Computed values

At the RPBE//r²SCAN+rVV10 level, the reaction O-Ta(NMe2)4* + O3 → O-Ta(NMe2)3(NMeCH2-OOOH)* (oxidant's insertion; following O-H* + Ta(NMe2)5 → O-Ta(NMe2)4* + HNMe2; the grafted Ta is bonded to one O of the surface) on hydroxylated (101) surface of α-cristobalite SiO$_{2}$, 4.9 OH nm⁻², all single silanols (1.63 nm² cell) (remark: not checked against measurements; a higher saddle may lie on the way; a spin crossing wasn't calculated; an electron probably moves on adsorption; its electronic state is in doubt; one determinant describes ozone poorly; the surface has already gained unpaired spins) shows an E$_{a}$ (relative to the adsorbed state) of 0.59 eV.